First-principles data

hydroxylated m-HfO2(-111) surface (OH coverage: 2.3 nm⁻² terminal, 2.3 nm⁻² bridging), band of the O-H stretch of OH bonded to Hf (one mode per cell) at the reacting site before the step O-H* + AlEt3 → O-AlEt2* + C2H6, 1.3 nm² cell | rev-vdW-DF2 (remark: not checked against measurements) | infrared intensity (per cell, field normal to the surface) 12 km/mol
pristine (0001) facet of β-phase Si3N4, C atom (bonded to 3 H and C; C-C 1.53 Å) of intact adsorbed Ru(EtCp)2, coverage 0.67 per nm² | PBEsol ΔSCF on r2SCAN+rVV10 geometries (remark: not checked against measurements; the surface is metastable, as it has a lower form; partly dissociated, with a bond stretched by over 18%) | core-level C 1s binding-energy shift (relative to C bonded to 3 H and C in gaseous Ru(EtCp)2) 0.16 eV
aqueous reaction Si(OH)F2-NHSiH3 + HF + HCl (Si–N cleavage, silicon nitride cluster model), 3 further explicit waters, etchant at 1 mol/L, its parts already together, associative path | DLPNO-CCSD(T)/CBS//B3LYP-D4 plus ωB97M-V/SMD solvation (remark: this method missed its lab check; no saddle was found, so a constrained structure stands in for it) | Gibbs energy of the second transition state relative to the separated reactants (Si-N breaks, 25 °C) -14.9 kJ/mol
atomic H adsorbed on Co/Si-terminated CoSi(100) precovered with 5.1 P per nm², 1.56 nm² cell | rev-vdW-DF2 (remark: this method missed its lab check on clean surfaces) | formation energy (against H2(g)) -0.19 eV
β-Ga2O3 in #12, N_{O}-V_{O} complex, on the O site with 3 Ga neighbours at a mean 1.91 Å and the O site with 4 Ga neighbours at a mean 2.01 Å, net spin 0 μB at charge +1 and 1 μB at charge 0, in a metastable form at charge +1 | HISS (remark: one charge is never the lowest (negative U); one vibration describes it poorly; such values missed their lab check) | Huang Rhys factor (charge +1, from the geometry of charge 0) 110 | effective phonon energy (charge +1, along the +1/0 configuration coordinate) 16 meV | effective phonon energy (charge 0, along the +1/0 configuration coordinate) 24 meV
orthorhombic Hf0.5Zr0.5O2(100) on amorphous SiO2, O atom (bonded to 1 Si at 1.58 Å and 1 Hf at 2.06 Å with an angle of 99°; 6.6 Å from the defect's centre; 0.6 Å into the amorphous SiO2 from the interface) at an O vacancy with added H (charge +1; 0.4 Å into the orthorhombic Hf0.5Zr0.5O2 from the interface) in a stack | HSE06 ΔSCF (remark: atoms' shifts narrowly missed their lab check; one small model of the interface; the alloy is an ordered stand-in; includes a wider rearrangement of the stack) | core-level O 1s binding-energy shift (relative to the same atom without the defect) 0.12 eV
Mo(110) with half a monolayer of O adsorbed at three-fold hollows in a (2×1) pattern, Hf atom (in C9H24HfN3; bonded to 3 N, and to 2 O of the surface) of reacted Hf(NEtMe)4 (split into C9H24HfN3 (on Mo and O) and C3H8N (on Mo)), coverage 0.55 per nm² | r2SCAN ΔSCF on r2SCAN+rVV10 geometries (remark: not checked against measurements; other products may be lower; less sure for a transition metal in a compound) | core-level Hf 4f7/2 binding-energy shift (relative to Hf bonded to 4 N in gaseous Hf(NEtMe)4, after adding the adsorbate-free surface's work function) 0.57 eV | initial-state part of the Hf 4f7/2 shift (relative to Hf bonded to 4 N in gaseous Hf(NEtMe)4, after adding the adsorbate-free surface's work function) 2.35 eV | final-state (screening) part of the Hf 4f7/2 shift (relative to Hf bonded to 4 N in gaseous Hf(NEtMe)4, after adding the adsorbate-free surface's work function) -1.78 eV
As2Se3 with an amorphous structure, reaction Se-Se + H2 → Se-H + H-Se of one molecule with one Se-Se bond, at one 2.37 Å bond picked for a low transition state, with the attacked Se bonded to 1 Se and 1 As, and the leaving Se to 1 Se and 1 As at an angle of 86° to the bond | PBE0-D3(BJ) on r2SCAN+rVV10 geometries (remark: barely checked against measurements; a learned potential made the glass; other bonds change too; probably about 0.2 eV too low, to judge by coupled cluster on molecules) | transition-state energy (relative to the free gas and the empty glass) 1.31 eV | activation barrier (from the molecule's lowest state beside the bond) 1.35 eV
RhAl in Pm-3m, Re migration by the vacancy mechanism, on Al's site, paired with a vacancy of Al | PBEsol on r2SCAN geometries (remark: the same calculation in r2SCAN missed its lab check) | activation energy of diffusion at a fixed vacancy concentration 3.34 eV
polar Pca2₁ Hf0.25Zr0.75O2 containing Y on 6.25% of cation sites together with compensating O-site vacancies on 1.56% of O sites, stress-free, one quasi-random Zr23Hf7Y2O63 cell, single domain, axis 1 the long one and 3 along the polarization as counted from fluorite | r2SCAN+rVV10 (remark: not checked against measurements) | elastic constant C11 366 GPa | elastic constant C22 378 GPa | elastic constant C33 373 GPa | elastic constant C23 125 GPa | elastic constant C13 114 GPa | elastic constant C12 147 GPa
Ir(111) with no preadsorbed species, band of the C-C stretch of CH3 bonded to C (2 modes per cell) at the reacting site after the step ZnEt2 → ZnEt* + Et*, 1.0 nm² cell | r2SCAN+rVV10 (remark: noisy force constants; the product may have lower forms) | Cartesian force constant between the bond's two atoms (along the bond) 18.5 eV/Å²
two-layer GaSe in parallel orientation (lower layer AbbA, upper layer BccB), at -2% biaxial strain, sites lettered from the bottom, anions in capitals | HSE06 on r2SCAN+rVV10 geometries (remark: not checked against measurements) | calculated band gap 2.7 eV
4H-SiC in P63mc, Ru on Si's site, on the hexagonal site of Si, net spin 0 μB at charge 0 and 1 μB at charge -1 | HISS (remark: such values missed their lab check) | vertical emission energy if radiative (electron capture at charge 0) 0.36 eV | vertical photoionization energy (electron release from charge -1) 1.03 eV | vertical emission energy if radiative (hole capture at charge -1) 2.65 eV | vertical photoionization energy (hole release from charge 0) 3.33 eV
initially bare TiN(100), after adding 8.4 O per nm², one impact of a neutral 25 eV Ar atom, incident along the normal, aimed at a point 0.1 Å from the highest Ti atom, on a line that passes 0.10 Å from Ti at the top and 1.90 Å from O 0.2 Å above the top, slab at 0 K | PBEsol on r2SCAN geometries (remark: not checked against measurements; one trajectory, not a mean) | lasting energy change (of the relaxed slab and whatever left it, at rest, over the untouched slab and the free projectile) 1.02 eV
non-crystalline In-Ga oxide of metal composition In:Ga = 2:1, O atom (bonded to 2 In and 1 Ga; 3.02 Å from the defect) at an O vacancy (charge 0; the missing O was bonded to 2 In and 1 Ga; nearest metals In at 1.7 Å, Ga at 1.9 Å, In at 2.4 Å, In at 3.4 Å and In at 3.4 Å) | DFT-r2SCAN (remark: such values missed their lab check; a learned potential made the glass; it may ionize in a larger cell) | quadrupole coupling C_Q of ¹⁷O 4.43 MHz | field-gradient asymmetry η 0.31
GaN in P63mc, recoiling Ga atom, wurtzite structure, bonded to 4 N, 192-atom cell at 0 K, kicked about 3° off [0001], 3° from pointing at a bonded neighbour, on a line that passes 0.1 Å from the N atom 1.9 Å ahead | r2SCAN molecular dynamics | greatest kinetic energy of any other atom (after a recoil of 35.7 eV) 14.8 eV | greatest kinetic energy of any other atom (after a recoil of 39.1 eV) 16.5 eV | greatest kinetic energy of any other atom (after a recoil of 42.8 eV) 18.3 eV
Re in #194, suspended 0.97 nm diameter [2-1-10]-oriented nanowire, 14 atoms per repeat, 300 K, current along the wire | PBEsol on rescaled r2SCAN geometries (remark: not checked against measurements) | ballistic conductance (Fermi level shifted by -0.2 eV) 13.2 G₀ | ballistic conductance (Fermi level shifted by -0.1 eV) 13.3 G₀ | ballistic conductance (Fermi level shifted by +0.1 eV) 13.5 G₀ | ballistic conductance (Fermi level shifted by +0.2 eV) 13.6 G₀
organosilicate glass (SiCOH) with CH3/Si = 1 (Si22C22O33H66 model), one NO molecule, at one cell's bottleneck, centred 2.22 Å from the nearest atom of the undisturbed glass, closest contact O to H 2.39 Å, at the transition state | r2SCAN+rVV10 (remark: the glass is a bond-switching model; the search can miss sites where the gas takes an electron or reacts; the gas only turns or shifts at the saddle; the barrier is only a lower bound for its path; a lower path may be missing) | Bader charge of the molecule -0.03 e | share of the free molecule's spin that stays on it 0.97 | bond length in the molecule 1.166 Å | largest displacement of an atom of the glass 1.16 Å | strain energy of the glass 0.21 eV
dissociation of adsorbed Si2H6 into SiH3SiH2* and H* on the Ni/Si-terminated (111) surface of NiSi at a Cp precoverage of 1.9 nm⁻², 1.54 nm² cell | rev-vdW-DF2 (remark: this method missed its lab check on clean surfaces' barriers; getting through the layer probably has a higher barrier) | activation barrier from the adsorbed reactant 0.15 eV | reverse activation barrier from the separately adsorbed products 1.43 eV | energy of the transition state relative to the gas-phase reactant -0.33 eV
W(110) with no preadsorbed species, band of the C-C stretch of CH bonded to two C and W (mixed with the bend of CH bonded to two C and W; the higher in wavenumber of 2 such; 2 modes per cell) at the reacting site after the step RuCp2 → Ru(C5H5)* + C5H5*, 1.1 nm² cell | DFT-PBEsol (remark: the product may have lower forms) | mean length of the stretching bonds 1.479 Å
bixbyite In2O3 in Ia-3, N on O's site next to a vacancy of In, on the In site with 6 O neighbours at a mean 2.19 Å, net spin 0 μB at charge +2 and 1 μB at charge +1 | DD-r2SCAN (remark: it has rearranged away from the named sites; one charge is never the lowest (negative U); from an extrapolated curve; such barriers missed their lab check, and real ones can be far lower) | classical capture barrier from the configuration-coordinate curves (electron capture at charge +2) 0.10 eV | Marcus capture barrier (electron capture at charge +2) 0.10 eV
hydroxylated rutile SnO2(110) with 4.7 terminal and 4.7 bridging OH groups per nm², reaction O-H* + Ga(NMe2)3 → O-Ga(NMe2)2* + HNMe2 (first ligand exchange), 1.29 nm² cell | HSE06-D3(BJ)//r2SCAN+rVV10 (remark: not checked against measurements; a structure isn't fully relaxed; charge probably enters the slab's conduction band, so it's sensitive to the k-mesh and method; sensitive to the slab's thickness) | reaction energy (from the separated reactants to the separated products, at the best site found) -1.14 eV
BN in F-43m, C on N's site next to C on N's site, charge 0, atom: N with 4 B at 1.57 to 1.60 Å, 2.6 Å from the defect | DFT-r2SCAN | Bader charge of N (ground state) -2.15 e | change in the Bader charge of N (from the perfect crystal) 0.04 e
one Na atom on free-standing pristine monolayer 1H-WSe2, at 4% biaxial tension | rev-vdW-DF2 on r2SCAN+rVV10 geometries (remark: the same calculation in r2SCAN+rVV10 missed its lab check) | binding energy (at its deepest site, against the free atom, positive if bound) 1.08 eV | energy relative to the free atom (at the transition state for passing through) 2.99 eV